{"compound": "reaction Bi(SiH3)(g) + e⁻ → Bi⁺(g) + SiH3(g) + 2e⁻", "method": "ωB97M-V//ωB97X-D3(BJ)", "remark": "not checked against measurements; an atom's spin-orbit lowering may be too small", "thermodynamic threshold (T = 0 K) [eV]": 9.29}